Calculated properties

YFe4Si2 (space group P42/mnm), (100) surface, 10.5 Å film by HSE06 => magnetic moment 1.38 μB/atom
Ni5Si, film, in (010) orientation,, about 11 Å thick, with Pt for the outermost Ni by MS1 => magnetic moment 0.32 μB/atom
LaCrF6 (space group Fm-3m), (001) surface, 4.2 Å film by r2SCAN+SOC => magnetic moment 0.37 μB/atom
MnZnF4 (space group P21/c), (010) surface, 9.6 Å film by HSEsol (remark: not the ground state) => magnetic moment 0.83 μB/atom
RhCoRu2Ni2 (space group Cm) by HSE06 => magnetic moment 1.07 μB/atom
IrCo2Ga (space group F-43m), (110) surface, 4.1 Å film by PBEsol+SOC => magnetic moment 0.96 μB/atom
AgTl2VCl6, film, in (10-10) orientation,, about 12 Å thick (on the ordered crystal's own axes) by HSE06 => magnetic moment 0.20 μB/atom
NaLi2CrO4 (100) surface (space group I-42m), 12.5 Å film by HSE06 => magnetic moment 0.12 μB/atom
CoPd3 (space group I4/mmm) by r2SCAN => magnetic moment 0.75 μB/atom; vs measured: CoPd3 (phase not stated): saturation moment per atom 0.85 μB (extrapolated to 0 K and infinite field, magnetic induction)
WCrFeAl (space group F-43m) by OFR2 => magnetic moment 0.25 μB/atom
W3Fe4Ga (space group Pmmm) by LDA (remark: doubtful: the run may have ended in a false, metastable or unconverged electronic or spin state) => magnetic moment 0.00 μB/atom
Fe3Co2Pt4 (space group C2/m) by BLYP => magnetic moment 1.49 μB/atom
MnCo5Ga6 (space group Immm) by PBEsol => magnetic moment 0.06 μB/atom
Cr3Pd2, film, in (110) orientation,, about 8 Å thick, with Ta for the outermost Cr by optPBE-vdW => magnetic moment 0.08 μB/atom
URh2Ge2 (100) surface (space group P4/nmm), 6.2 Å film by PBEsol (remark: not the ground state; doubtful: the cell's symmetry or starting geometry may have kept it from a lower structure) => magnetic moment 0.52 μB/atom
Ba2UCuO6 (100) surface (space group I4/m), 5.7 Å film by r2SCAN => magnetic moment 0.10 μB/atom
MoVSe2Te2 (space group Pm) by LDA => magnetic moment 0.00 μB/atom
Gd2Au2Sn (100) surface (space group P4/mbm), 3.9 Å film by PBEsol+SOC => magnetic moment 2.84 μB/atom
NiMn6Pd (space group Pmm2) by r2SCAN (remark: doubtful) => magnetic moment 1.13 μB/atom
CrMn2Ga (space group P4/mmm) by vdW-DF2 (remark: doubtful) => magnetic moment 0.64 μB/atom
Rb2TiF5 (space group Immm), (010) surface, 15.8 Å film by HSE06 => magnetic moment 0.12 μB/atom
TaMnNi6 (space group P4/mmm) by BEEF-vdW => magnetic moment 0.56 μB/atom
CoPtCu2 (100) surface (space group I4/mmm), 3.6 Å film by r2SCAN => magnetic moment 0.62 μB/atom
MnFe2Ni (space group P3m1), (11-20) surface, 6.1 Å film by r2SCAN+rVV10 => magnetic moment 2.65 μB/atom